r2SCAN ΔSCF predicts that a Hg dopant on a Ga site (HgGa) in IGZO in P2/m (Ga and Zn ordered in rows, charge -1, atom: O with 1 Ga at 1.83 Å, 2 Zn at 1.92 to 2.12 Å and 1 Hg at 2.27 Å, 2.3 Å from the defect) (remark: such values missed their lab check) has an O 1s core-level shift relative to the same site in the perfect crystal of -1.00 eV, a ΔE_B(O 1s) relative to the perfect-crystal O site average of -0.73 eV, an O 1s BE shift due to initial-state effects, relative to the same lattice site in the pristine bulk of -0.75 eV and a ΔE_B(O 1s) due to final-state effects (vs. the same site in the pristine host) of -0.25 eV.